Simulation summary

## non-crystalline In–Ga–Zn oxide with [In]:[Ga]:[Zn] = 1:3:6, Ga atom (bonded to 4 O; 3.25 Å from the defect) at an O vacancy (charge +2; the missing O was bonded to 2 Ga and 2 Zn; nearest metals Zn at 2.1 Å, Ga at 2.5 Å, Zn at 2.5 Å, Ga at 3.3 Å and Ga at 3.3 Å)
DFT-r2SCAN results
remark: not checked against measurements; a learned potential made the glass; includes a lasting rearrangement of the glass; without the cell's charged background, about 0.2 eV higher per unit of positive charge; with the core hole its sign may differ
ΔE_B(Ga 1s, initial state) with respect to the pristine-film Ga average: -0.07 eV
initial-state Ga 1s core-level shift (CLS) from the same atom's binding energy in the pristine structure: -0.23 eV

## non-crystalline In-Zn oxide of metal composition In:Zn = 1:5, O atom (bonded to 2 In and 2 Zn; 3.60 Å from the defect) at an O vacancy (charge +2; the missing O was bonded to 1 In and 3 Zn; nearest metals Zn at 2.4 Å, Zn at 2.5 Å, Zn at 2.7 Å, Zn at 3.1 Å and In at 3.1 Å)
HSE06 on r²SCAN geometries results
remark: such values missed their lab check; a learned potential made the glass; includes a lasting rearrangement of the glass
electric quadrupole coupling constant C_Q of the O-17 nucleus: -1.86 MHz

## wurtzite aluminium nitride, (Mg_Al + H_i) complex, spin-polarized, total moment 1 μB at charge state -1 and 0 μB at charge state -2
DD-r²SCAN + one-dimensional multiphonon theory with HSE06 coupling results
remark: one charge is never the lowest (negative U); the pair isn't bound at some charges; from an extrapolated curve; other routes probably dominate; depends on where the coupling is taken; such values missed their lab check badly, and real capture can be far faster
direct non-radiative multiphonon capture cross-section for holes at room temperature, defect initially in charge state -2: 1.8e-23 cm²

## non-crystalline In–Ga–Zn oxide with [In]:[Ga]:[Zn] = 3:2:1, O atom (bonded to 2 In and 1 Zn; 3.47 Å from the defect) at interstitial H (charge -1; as a hydroxyl; nearest metals Ga at 2.3 Å, In at 2.3 Å, In at 2.6 Å, In at 2.9 Å and Ga at 2.9 Å)
LAK on r²SCAN geometries results
remark: such values missed their lab check; a learned potential made the glass; it may ionize in a larger cell; metals trap two of the electrons, and in HSE06 such forms are almost never as stable as charge +1
electric quadrupole coupling constant C_Q of the O-17 nucleus: 3.77 MHz

## dissociation of adsorbed RhF3 into adsorbed RhF2 and F on Al/Rh-terminated RhAl(110) with 3.0 preadsorbed Cl atoms per nm², A = 1.01 nm²
optB88-vdW//rev-vdW-DF2 results
remark: the same calculation in rev-vdW-DF2 missed its lab check on clean surfaces' barriers; the saddle has no imaginary mode on a rigid slab; the saddle is mainly another motion than the bond's breaking; further bonds break past the saddle
E_a from the adsorbed reactant: 0.38 eV
activation barrier for the back reaction starting from separately adsorbed products: 0.66 eV

## slab model of the orthorhombic Pca21 ZrO2 (011) surface (free-standing, 12 cation layers), polar axis [001], no adsorbates
r²SCAN+rVV10 results
remark: not checked against measurements
ΔE_bulk of the parent phase relative to the m-phase (P21/c): 34.8 meV per cation

## the first intermediate in the aqueous cleavage of the Si-Si bond of SiF2-Si on an edge of a ten-atom cage cut from silicon and capped with H, as on a (100) face (a cluster model of silicon) by water (helped by NH3), 3 further explicit waters, etchant at 1 mol/L, associative path; at this point: adduct
B3LYP-D4/C-PCM results
Si-Si bond distance (bond to the leaving group): 2.353 Å
new-bond length d(Si–O): 1.898 Å
bond angle between the newly attached and departing groups: 92 deg

## o-Hf0.5Zr0.5O2(100) on a-SiO2, O atom (bonded to 1 H at 0.98 Å, 1 Si at 1.82 Å and 1 Hf at 2.20 Å; bonded to the added H; 0.6 Å into the amorphous SiO2 from the interface) at an O vacancy with added H (charge +3; 1.4 Å into the amorphous SiO2 from the interface) in a stack
r²SCAN ΔSCF on HSE06 geometries results
remark: atoms' shifts narrowly missed their lab check; one small model of the interface; the alloy is an ordered stand-in; includes a wider rearrangement of the stack; atoms move off their sites; the passivant doesn't stay bonded at the defect
defect-induced shift in the O 1s binding energy of the same atom: 2.12 eV

## initially bare amorphous HfO2, then modified (O replaced by 2 Br: 0.8 per nm²), recoil ejection of HfBr from the surface, kick along the outward normal to the group HfBr as a whole with ligands that it shared with its neighbours, which has 5 Hf-O and 1 Br-Hf bonds to the surface and whose Hf lies 1.65 Å below the highest atom, 1.19 nm² cell at 0 K, one trajectory after a recoil of 20.77 eV, the departing fragment being the kicked atoms with any ligands that hung on them, less any that have broken away
r²SCAN molecular dynamics results
remark: a learned potential made the glass
Δz(t = 119.21 fs) of the outgoing fragment: 3.53 Å
Δz(t = 145.34 fs) of the outgoing fragment: 4.02 Å
Δz(t = 172.34 fs) of the outgoing fragment: 4.52 Å
Δz(t = 205.34 fs) of the outgoing fragment: 5.00 Å
Δz(t = 249.28 fs) of the outgoing fragment: 5.51 Å
Δz(t = 291.28 fs) of the outgoing fragment: 6.03 Å

## diamond cubic Si [Fd-3m], Al on Si's site next to interstitial O, net spin 1 μB at charge 0 and 0 μB at charge -1
DFT-r2SCAN results
remark: one charge is never the lowest (negative U); this method missed its lab check
(-1/0) defect level above the top of the valence band: 0.05 eV
(-1/0) defect level below the bottom of the conduction band: 0.73 eV

## hydroxylated (101) face of α-cristobalite SiO2 with 4.9 OH nm⁻² present as single silanols, band of the C-H stretch of CH bonded to two C and Ru (5 modes per cell) at the reacting site after the step O-H* + RuCpEt(CO)2 → O-Ru(C5H5)(CO)2* + C2H6, simulation cell of 1.6 nm²
DFT-PBEsol results
remark: such values missed their lab check in r2SCAN+rVV10; the product may have lower forms
intensity-weighted band center in the harmonic approximation: 3158 1/cm

## oxygen transfer from adsorbed CH3O to the Si-terminated HfSi(210) surface (b < c < a setting) to form adsorbed CH3
r²SCAN+rVV10//rev-vdW-DF2 results
remark: the same calculation in rev-vdW-DF2 missed its lab check; a structure isn't fully relaxed
E_a from the adsorbed reactant: 1.29 eV

## reaction cyclo[C(CH3)(SiH)CHCHCHCH]* → cyclo[C(CH3)(Si)CHCHCHCH]* + H* on Si-terminated ZrSi2(021) (axes c < a < b)
r²SCAN+rVV10//rev-vdW-DF2 results
remark: the same calculation in rev-vdW-DF2 missed its lab check
E_a from the adsorbed reactant: 0.42 eV

## F⁻ cleavage of Si-C in SiF3-CH2F(aq), a cluster model of a low-κ film as made or after plasma, 3 additional explicit water molecules, 1 M etchant, associative mechanism
r²SCAN-D4/SMD//B3LYP-D4 results
remark: this method missed its lab check
ΔG‡(25 °C, largest rise from reactants or any earlier minimum): 106.1 kJ/mol
log10(k_Eyring/s⁻¹) per bond at 25 °C with 1 mol/L etchant: -5.8

## stibnite Sb2S3 [Pnma], interstitial Si, with the pure elements as reservoirs
rev-vdW-DF2 with HSE06 band edges results
remark: a lower state may be missing; not checked against measurements
ΔH_f (E_F = E_VBM + E_g/2): -0.16 eV
thermodynamically stable charge state at E_F = E_VBM + E_g/2: 2 e

## a free-standing (101) film of 5 cation layers cut from tetragonal (P42/nmc) Hf0.5Zr0.5O2, indexed on a 3.6 × 3.6 × 5.2 Å cell, Hf and Zr in alternate planes, with 3 HCl taken up on each face per 45 Å² cell
LDA on r²SCAN+rVV10 geometries results
remark: not checked against measurements; the bare film is only metastable; it may have no barrier to the lower form; only metastable
reaction energy per HCl taken up by the bare film (negative if exothermic): -1.621 eV

## amorphous InGaZnO4, O atom (bonded to 1 In and 2 Zn; to 1 In and 3 Zn without the defect; 2.93 Å from the defect) at an O vacancy with one H 2.2 Å away (charge -1; as H on metal; the missing O was bonded to 1 Ga and 2 Zn; the metals nearest to the vacant site are Zn at 1.6 Å, Ga at 1.7 Å, Zn at 1.7 Å, Zn at 2.7 Å and Zn at 3.3 Å)
LAK on r²SCAN geometries results
remark: such values missed their lab check; a learned potential made the glass; it may ionize in a larger cell; metals trap two of the electrons, and in HSE06 such forms are almost never as stable as charge +1
electric quadrupole coupling constant C_Q of the O-17 nucleus: 4.95 MHz

## slab model of the orthorhombic Pca21 ZrO2 (100) surface (free-standing, 6 cation layers), polarization along c, 1×2 supercell of 51 Å², unpassivated, 1 La on Zr sites and 1 F on O sites, dopants in the first subsurface cation layer
r²SCAN+rVV10 results
remark: this method missed its lab check
E_seg vs. slab center (negative favors segregation): -0.430 eV per La

## cubic yttrium sesquioxide [Ia-3, cubic], (F_O + Zr_Y) complex, lowest-energy structure taken separately for each charge
DFT-r2SCAN results
remark: not checked against measurements
relaxation volume in charge state 0: 0.6 Å^3
biaxial strain coefficient of the defect formation energy ((001) plane, tensile positive), lowest value over all orientations, charge state 0: -29 meV/%
maximum dE_f/dε over defect orientations for biaxial tensile strain in the (001) plane, charge state 0: 12 meV/%
dE_f/dε for uniaxial stress ∥ [110] (ε > 0 in tension, q = 0, min. over orientations): -30 meV/%
rate of change of the formation energy with uniaxial-stress tensile strain along [110], q = 0, highest value over orientations: 39 meV/%

## non-crystalline In–Ga–Zn oxide with [In]:[Ga]:[Zn] = 1:4:1, Ga atom (bonded to 5 O at 1.87 to 2.06 Å), defect-free, melt-quenched sample 5
LAK on r²SCAN geometries results
remark: such values missed their lab check; a learned potential made the glass
⁷¹Ga QCC (C_Q): 20.4 MHz

## reaction Al(acac)(CH3)* → Al(CH3)* + acac* on Al/Cu-terminated η2-CuAl(001) (axes b < c < a), acac: acetylacetonate
harmonic transition-state theory on r²SCAN+rVV10//rev-vdW-DF2 results
remark: the same calculation in rev-vdW-DF2 missed its lab check on barriers
base-10 logarithm of the forward reaction rate constant in s⁻¹ at 200 °C: -5.5
base-10 logarithm of the forward reaction rate constant in s⁻¹ at 300 °C: -1.8
base-10 logarithm of the forward reaction rate constant in s⁻¹ at 400 °C: 0.8
300 °C reverse rate constant per site at unit coverages, log10(k/s⁻¹): 8.5

## atomic Ni adsorbed on Ni/Si-terminated NiSi(010) (axes b < a < c)
optB88-vdW//rev-vdW-DF2 results
remark: the same calculation in rev-vdW-DF2 missed its lab check
E_f vs. bulk Ni: -0.39 eV

## equilibrium [Bi(C6H5N3)(H2O)8]³⁺ ⇌ [Bi(C6H5N3)(OH)(H2O)6]²⁺ + H2O + H⁺ in aqueous solution, ligand, in any protonation state: benzotriazole
LC-ωPBE-D3(BJ)/SMD//B3LYP-D4 with no outer waters and a literature proton hydration energy results
remark: the same calculation in ωB97M-V/SMD missed its lab check; the method's mean absolute error on like measurements is 4.1 log units
pKa value at 25 °C: 1.3

## W(110) slab with a p(2×1) array of O adatoms in threefold-coordinated hollows (½ monolayer), surface W atom (bonded to H, O and 10 W; 1.2 Å below the adsorbate-free surface's top heavy atom; one of 2 alike) beside the adsorbed product of the step H2 → H* + H* (H2 dissociates at a bond to H), θ = 0.88 nm⁻²
r²SCAN+rVV10 results
remark: the product may have lower forms
W-H bond distance: 1.86 Å
W-O bond distance: 2.06 Å
smallest bonded W–W distance: 2.66 Å
W-W bond length (max): 3.21 Å

## AlSb(110) clean surface, reaction Si2H6(g) → SiH3* + SiH3* (dissociative adsorption; SiH3 goes to the Sb atom and SiH3 to the Al atom) at two bonded surface atoms (bare Al and bare Sb), surface supercell of 1.61 nm²
r²SCAN+rVV10 results
bond distance of the new Si-Sb bond in the product state: 2.55 Å
bond distance of the new Si-Al bond in the product state: 2.45 Å

## α-alumina [R-3c, #167], Bi-for-Al substitution, total magnetic moment 0 μB for q = +2 and 1 μB for q = +1
DFT-HSE06 results
remark: such values missed their lab check
0 K emission peak width (FWHM) for capture of a CBM electron by the +2 charge state: 0.71 eV
PL band width W(0 K) for hole capture by the +1 state: 0.63 eV

## bare Rh(111), ordered monolayer of the amine C8H19N (R-NH2 → RNH2*, R = octyl), 5.36 molecules per nm², 1 per cell
r²SCAN+rVV10 on rev-vdW-DF2 geometries results
remark: not checked against measurements
ΔE_rxn per molecule (vs uncoated surface + gas, negative if favourable): -1.65 eV
work function Φ of the uncoated substrate: 5.25 eV

## bare rutile SnO2(110), ordered monolayer of the alcohol C18H38O (R-OH → RO* + H*, R = octadecyl, H* on a surface anion), 3.11 molecules per nm², 2 per cell
r²SCAN+rVV10 on rev-vdW-DF2 geometries results
remark: this kind of calculation missed its lab check; sensitive to the slab's thickness; such changes were mostly too negative
coating-induced work function change Δφ from the vacuum level shift under flat-band conditions: -1.23 eV

## a shorted capacitor of wurtzite AlN (0001) between Pt(111) electrodes, 8 cation planes thick, fcc Pt strained to fit the film, single domain, with 1/3 F added for each outermost cation at its top interface, polarized toward the top interface
PBEsol on r²SCAN+rVV10 geometries results
remark: the same calculation in HSE06 missed its lab check; an electrode reconstructed
Schottky barrier for electrons Φ_Bn (P away from the contact): 2.94 eV
n-type SBH (polarization into the interface): 2.42 eV
hole SBH at the interface on the tail side of the polarization vector: 1.26 eV
depth of the valence-band maximum below the electrode Fermi level (P toward the interface): 1.78 eV

## clean Co(0001), ordered monolayer of the thiol C11H25NS (R-SH → RS* + ½ H2, R = 11-aminoundecyl), Γ = 4.76 molecules nm⁻², 1/cell
optB88-vdW on rev-vdW-DF2 geometries results
remark: not checked against measurements; noisy by about 0.05 eV
work function Φ of the uncoated substrate: 5.24 eV

## gaseous V(NtBu)H3, name: (tert-butylimido)trihydridovanadium
B2GP-PLYP-D3(BJ)//ωB97X-D3(BJ) results
remark: not checked against measurements
E(neutral) − E(anion) with both at the neutral equilibrium geometry: 0.44 eV
adiabatic EA: 1.03 eV
negative-ion vertical detachment energy: 1.43 eV

## solid V(C9H18N)4 (C9H18N has SMILES CC(C)(C)C(=[N-])C(C)(C)C), molecular crystal, space group Pnna, 4 formula units per primitive cell
r²SCAN+rVV10//rev-vdW-DF2 results
remark: the same calculation in rev-vdW-DF2 missed its lab check on differences between like compounds
static energy of sublimation ΔE_sub, phonons and molecular vibrations excluded: 177.5 kJ/mol
enthalpy of sublimation at 298 K, estimated as the static sublimation energy minus 2RT: 172.5 kJ/mol